First-principles data

Crystal  Symmetry  System  Theory  Remark  Result
3C-SiC  -  interstitial Si, spin state with total moment 1 μB for defect charge +3 and 2 μB for defect charge +2  HISS  the spin is unsure; depends on the cell's size; such values missed their lab check  FWHM at 0 K of the luminescence from electron capture by a centre of charge +3 0.26 eV; emission FWHM at 0 K for hole capture in charge state +2 0.28 eV
diamond cubic Si  Fd-3m  Au on Si's site next to Se on Si's site, net spin 1 μB at charge 0 and 0 μB at charge -1  HISS  such values missed their lab check  emission FWHM at 0 K for hole capture in charge state -1 0.12 eV
wurtzite GaN  P63mc  P on N's site next to Sc on Ga's site, net spin 1 μB at charge +1 and 0 μB at charge 0  HISS  the pair isn't bound at some charges; such values missed their lab check  FWHM at 0 K of the luminescence from electron capture by a centre of charge +1 0.44 eV
alpha-Al₂O₃  R3̄c, rhombohedral  substitutional Pt on the Al site, spin state with total moment 1 μB for defect charge -2 and 0 μB for defect charge -3  DD-r²SCAN  one charge is never the lowest (negative U); such values missed their lab check  FWHM at 0 K of the luminescence from electron capture by a centre of charge -2 0.58 eV; emission FWHM at 0 K for hole capture in charge state -3 0.60 eV
monoclinic Ga₂O₃  -  substitutional C on the O site adjacent to an interstitial H atom, O sublattice position coordinated by 3 Ga atoms, mean separation 1.91 Å, total spin magnetization 1 μB (charge state 0), 0 μB (charge state -1)  hybrid DFT (HSE06)  one charge is never the lowest (negative U); the host also self-traps holes; such values missed their lab check  emission FWHM at 0 K for hole capture in charge state -1 0.53 eV